DFT results

Compound, Symmetry, System, Method, Remark, Result
RuO2, "P4_2/mnm, No. 136", "F_i center, alternative low-energy site, F coordinated by 2 Ru and 4 O, host O displaced off lattice sites, 1.19 Å from the nearest ideal O site", r2SCAN, "run without spin, though r2SCAN would give the crystal moments; rough, from a coarse k-mesh", relaxation volume 3.4 Å^3
monoclinic ZrO2, P21/c, "vanadium (V, which isn't a vacancy) on Zr's site, in its lowest form at each charge", HSE06, not checked against measurements, "Ω_rel for q = +1 with E_F at the valence-band maximum -2.8 Å^3; relaxation volume (charge state +1, electron reservoir at the CBM) -3.4 Å^3; dE_f/dε_∥ ((001) biaxial strain, tension positive, charge state +1, E_F = E_VBM) 210 meV/%; slope of defect formation energy vs. tensile strain, uniaxial stress along [100], charge +1, Fermi level at the valence band edge 67 meV/%"
cubic ZnSe, -, "In_Zn center, lowest-energy structure taken separately for each charge", HSE06, not checked against measurements, "Ω_rel for q = +1 with E_F at the valence-band maximum 14.1 Å^3; relaxation volume (charge state +1, electron reservoir at the CBM) 25.6 Å^3; dE_f/dε_∥ ((001) biaxial strain, tension positive, charge state +1, E_F = E_VBM) -46 meV/%; slope of defect formation energy vs. tensile strain, uniaxial stress along [110], charge +1, Fermi level at the valence band edge -23 meV/%"
α-quartz SiO2, P3221, "Al on Si's site next to C on O's site, in its lowest form at each charge", DD-r2SCAN, depends on the cell's size; not checked against measurements, "Ω_rel for q = +1 with E_F at the valence-band maximum 1.2 Å^3; relaxation volume (charge state +1, electron reservoir at the CBM) 21.8 Å^3; dE_f/dε_∥ ((001) biaxial strain, tension positive, charge state +1, E_F = E_VBM) -65 meV/%; lowest slope of formation energy vs. tensile strain among defect orientations, uniaxial stress along [100], charge +1, Fermi level at the valence band maximum -110 meV/%; maximum strain derivative of the defect formation energy over orientations, uniaxial tension along [100], charge state +1, Fermi level at the VBM 72 meV/%"
beta-Si3N4, "P6_3/m, No. 176", "Ge_Si–P_Si center, lowest-energy structure taken separately for each charge", DD-r2SCAN, not checked against measurements, "Ω_rel for q = +1 with E_F at the valence-band maximum 0.8 Å^3; relaxation volume (charge state +1, electron reservoir at the CBM) 3.1 Å^3; dE_f/dε_∥ ((001) biaxial strain, tension positive, charge state +1, E_F = E_VBM) -41 meV/%; lowest slope of formation energy vs. tensile strain among defect orientations, uniaxial stress along [100], charge +1, Fermi level at the valence band maximum -24 meV/%; maximum strain derivative of the defect formation energy over orientations, uniaxial tension along [100], charge state +1, Fermi level at the VBM -2 meV/%"
CaF2, "Fm-3m, No. 225", "La_Ca–O_F center, lowest-energy structure taken separately for each charge", DD-r2SCAN, not checked against measurements, "Ω_rel for q = +1 with E_F at the valence-band maximum 12.7 Å^3; relaxation volume (charge state +1, electron reservoir at the CBM) 24.1 Å^3"
zinc-blende GaAs, "F-43m, No. 216", "Sn_Ga–V_Ga center, lowest-energy structure taken separately for each charge", r2SCAN, -, "Ω_rel for q = -2 with E_F at the valence-band maximum -4.8 Å^3; relaxation volume (charge state -2, electron reservoir at the CBM) -40.2 Å^3; lowest (most negative or least positive) strain derivative of the formation energy among defect orientations, (001) biaxial tension, charge state -2, Fermi level at the valence band maximum 22 meV/%; upper bound over defect orientations of the formation energy change per unit tensile biaxial strain in the (001) plane, charge -2, Fermi level at VBM 30 meV/%; lowest slope of formation energy vs. tensile strain among defect orientations, uniaxial stress along [110], charge -2, Fermi level at the valence band maximum 7 meV/%; maximum strain derivative of the defect formation energy over orientations, uniaxial tension along [110], charge state -2, Fermi level at the VBM 17 meV/%"
bcc Fe, -, W_Fe center, PBEsol, the same calculation in RPBE missed its lab check, "relaxation volume 6.0 Å^3; dE_f/dε for biaxial strain in the (110) plane, tension positive -105 meV/%; formation energy change per unit tensile strain under [100] uniaxial stress -26 meV/%"
diamond (C), -, "Mo_C center, lowest-energy structure taken separately for each charge", r2SCAN, -, "relaxation volume in charge state 0 14.5 Å^3; biaxial strain coefficient of the formation energy, (001) plane, tensile strain positive, charge state q = 0 -729 meV/%; dE_f/dε (uniaxial stress ∥ [110], tensile ε > 0, q = 0) -360 meV/%"
bixbyite In2O3, "Ia-3, No. 206", "Zn_In–V_In center, lowest-energy structure taken separately for each charge", DD-r2SCAN, not checked against measurements, "Ω_rel for q = -1 with E_F at the valence-band maximum -1.5 Å^3; relaxation volume (charge state -1, electron reservoir at the CBM) -7.2 Å^3"
wurtzite GaN, "P6_3mc, No. 186", "Cd_Ga–F_N center, lowest-energy structure taken separately for each charge", HSE06, not checked against measurements, "Ω_rel for q = -1 with E_F at the valence-band maximum 12.2 Å^3; relaxation volume (charge state -1, electron reservoir at the CBM) 6.1 Å^3; dE_f/dε_∥ ((001) biaxial strain, tension positive, charge state -1, E_F = E_VBM) -105 meV/%; lowest slope of formation energy vs. tensile strain among defect orientations, uniaxial stress along [100], charge -1, Fermi level at the valence band maximum -49 meV/%; maximum strain derivative of the defect formation energy over orientations, uniaxial tension along [100], charge state -1, Fermi level at the VBM -12 meV/%"
4H-SiC, P63mc, "As on Si's site next to S on C's site, in its lowest form at each charge", r2SCAN, the pair may not be bound; not checked against measurements, "Ω_rel for q = +2 with E_F at the valence-band maximum 13.7 Å^3; relaxation volume (charge state +2, electron reservoir at the CBM) 14.5 Å^3; dE_f/dε_∥ ((001) biaxial strain, tension positive, charge state +2, E_F = E_VBM) -405 meV/%; slope of defect formation energy vs. tensile strain, uniaxial stress along [100], charge +2, Fermi level at the valence band edge -162 meV/%"
zinc-blende InP, "F-43m, No. 216", "Pd_In center, lowest-energy structure taken separately for each charge", r2SCAN, the same atoms are lower as another defect; the spin is unsure, "Ω_rel for q = +1 with E_F at the valence-band maximum -12.4 Å^3; relaxation volume (charge state +1, electron reservoir at the CBM) 1.3 Å^3; lowest (most negative or least positive) strain derivative of the formation energy among defect orientations, (001) biaxial tension, charge state +1, Fermi level at the valence band maximum -8 meV/%; upper bound over defect orientations of the formation energy change per unit tensile biaxial strain in the (001) plane, charge +1, Fermi level at VBM 76 meV/%; lowest slope of formation energy vs. tensile strain among defect orientations, uniaxial stress along [110], charge +1, Fermi level at the valence band maximum -4 meV/%; maximum strain derivative of the defect formation energy over orientations, uniaxial tension along [110], charge state +1, Fermi level at the VBM 38 meV/%"
MgO, Fm-3m, "Ti on Mg's site next to interstitial H, in its lowest form at each charge", DD-r2SCAN, not checked against measurements, relaxation volume in charge state 0 8.2 Å^3
AuAl2, "Fm-3m, No. 225", "P_i center, most stable site, P replaces Au and kicks it off its lattice site, P bonded to 8 Al, displaced Au off-lattice", r2SCAN, "rough, from a coarse k-mesh", relaxation volume 6.2 Å^3
HfSiO4, I41/amd, "Si on Hf's site next to Si on Hf's site, in its lowest form at each charge", DD-r2SCAN, not checked against measurements, "relaxation volume in charge state 0 -11.3 Å^3; biaxial strain coefficient of the formation energy, (001) plane, tensile strain positive, charge state q = 0 131 meV/%; lowest slope of formation energy vs. tensile strain among defect orientations, uniaxial stress along [100], charge 0 -124 meV/%; strain sensitivity of the defect formation energy under [100] uniaxial tensile stress, signed maximum over orientations (q = 0) 248 meV/%"
beta-Ga2O3, -, "Zn_Ga–Li_i center, lowest-energy structure taken separately for each charge", r2SCAN, not checked against measurements, "relaxation volume in charge state 0 8.9 Å^3; biaxial strain coefficient of the formation energy, (001) plane, tensile strain positive, charge state q = 0 -197 meV/%; dE_f/dε (uniaxial stress ∥ [100], tensile ε > 0, q = 0) -114 meV/%"
2H-AlN, -, "C_N–Zn_Al center, lowest-energy structure taken separately for each charge", HSE06, not checked against measurements, "Ω_rel for q = -1 with E_F at the valence-band maximum 7.6 Å^3; relaxation volume (charge state -1, electron reservoir at the CBM) 0.6 Å^3; dE_f/dε_∥ ((001) biaxial strain, tension positive, charge state -1, E_F = E_VBM) -317 meV/%; slope of defect formation energy vs. tensile strain, uniaxial stress along [100], charge -1, Fermi level at the valence band edge -112 meV/%"
3C-GaP, -, "Mg_Ga–V_Ga center, lowest-energy structure taken separately for each charge", r2SCAN, the pair may not be bound; not checked against measurements, "Ω_rel for q = -3 with E_F at the valence-band maximum -6.1 Å^3; relaxation volume (charge state -3, electron reservoir at the CBM) 3.0 Å^3; lowest (most negative or least positive) strain derivative of the formation energy among defect orientations, (001) biaxial tension, charge state -3, Fermi level at the valence band maximum 9 meV/%; upper bound over defect orientations of the formation energy change per unit tensile biaxial strain in the (001) plane, charge -3, Fermi level at VBM 97 meV/%; lowest slope of formation energy vs. tensile strain among defect orientations, uniaxial stress along [110], charge -3, Fermi level at the valence band maximum -3 meV/%; maximum strain derivative of the defect formation energy over orientations, uniaxial tension along [110], charge state -3, Fermi level at the VBM 101 meV/%"
Ti2AlN, P63/mmc, "O migration by the interstitial mechanism, at the highest saddle for diffusion within the (001) plane, O next to 2 Al and 1 Ti", r2SCAN, "rough, from a coarse k-mesh", relaxation volume 5.0 Å^3
HfZrO4, "Pc, No. 7", "La_Hf–Y_Hf center, ordered phase of the alloy, minimum-energy defect configuration at each q", DD-r2SCAN, not checked against measurements, "relaxation volume in charge state 0 20.1 Å^3; biaxial strain coefficient of the formation energy, (001) plane, tensile strain positive, charge state q = 0 -352 meV/%; dE_f/dε (uniaxial stress ∥ [100], tensile ε > 0, q = 0) -132 meV/%"
monoclinic HfO2, "P2_1/c, No. 14", "Lu_Hf–Ti_Hf center, lowest-energy structure taken separately for each charge", HSEsol, not checked against measurements, relaxation volume in charge state 0 -0.4 Å^3
TiSi2, "Cmcm, No. 63", "interstitial He (He_i) diffusion, highest saddle point along the three-dimensional migration path, He adjacent to 4 Si and 1 Ti", r2SCAN, "rough, from a coarse k-mesh", relaxation volume 12.5 Å^3
RhSi, "Pnma, No. 62", "Br_i center, alternative low-energy site, Br kicks out a host Si atom and occupies its site, coordinated by 6 Rh and 3 Si, 0.09 Å from the nearest ideal Si position, with host Si displaced off-lattice", r2SCAN, "rough, from a coarse k-mesh", relaxation volume 24.6 Å^3
cubic ZnS, -, "Ga_Zn–V_Zn center, at the global minimum of its migration energy profile", HSE06, not checked against measurements, "Ω_rel for q = -1 with E_F at the valence-band maximum -7.7 Å^3; relaxation volume (charge state -1, electron reservoir at the CBM) -17.8 Å^3"
theta-Al2O3, -, "Mo_i center, at the global minimum of its migration energy profile", HSE06, a rival form or path lies close; not checked against measurements, "Ω_rel for q = +2 with E_F at the valence-band maximum 15.2 Å^3; relaxation volume (charge state +2, electron reservoir at the CBM) 29.8 Å^3"
sinoite (Si2N2O), -, "Al_Si–P_Si center, lowest-energy structure taken separately for each charge", HSE06, not checked against measurements, "Ω_rel for q = +1 with E_F at the valence-band maximum -0.5 Å^3; relaxation volume (charge state +1, electron reservoir at the CBM) 8.7 Å^3"
diamond cubic Si, Fd-3m, "Zn on Si's site next to interstitial Ni, in its lowest form at each charge", DD-r2SCAN, the spin is unsure, "relaxation volume in charge state 0 4.5 Å^3; biaxial strain coefficient of the formation energy, (001) plane, tensile strain positive, charge state q = 0 -35 meV/%; lowest slope of formation energy vs. tensile strain among defect orientations, uniaxial stress along [110], charge 0 -48 meV/%; strain sensitivity of the defect formation energy under [110] uniaxial tensile stress, signed maximum over orientations (q = 0) 15 meV/%"
Ni2Si, Pnma, "interstitial Ar, most stable site, Ar takes a site of Si and pushes that atom out, Ar next to 9 Ni and 1 Si, host Si/Ni displaced off the lattice sites", r2SCAN, "rough, from a coarse k-mesh", relaxation volume 30.9 Å^3
Ti5Si3, "P6_3/mcm, No. 193", "interstitial He (He_i) diffusion, highest saddle point along the three-dimensional migration path, He adjacent to 1 Ti and 2 Si", r2SCAN, "rough, from a coarse k-mesh", relaxation volume 8.1 Å^3
cubic GaSb, -, "Sb_Ga center, lowest-energy structure taken separately for each charge", HSE06, not checked against measurements, "Ω_rel for q = +2 with E_F at the valence-band maximum 20.2 Å^3; relaxation volume (charge state +2, electron reservoir at the CBM) 69.3 Å^3; dE_f/dε_∥ ((001) biaxial strain, tension positive, charge state +2, E_F = E_VBM) -78 meV/%; slope of defect formation energy vs. tensile strain, uniaxial stress along [110], charge +2, Fermi level at the valence band edge -38 meV/%"
α-quartz GeO2, P3121, "Al on Ge's site next to interstitial H, in its lowest form at each charge", r2SCAN, not checked against measurements, "relaxation volume in charge state 0 4.7 Å^3; biaxial strain coefficient of the formation energy, (001) plane, tensile strain positive, charge state q = 0 -18 meV/%; lowest slope of formation energy vs. tensile strain among defect orientations, uniaxial stress along [100], charge 0 -23 meV/%; strain sensitivity of the defect formation energy under [100] uniaxial tensile stress, signed maximum over orientations (q = 0) 14 meV/%"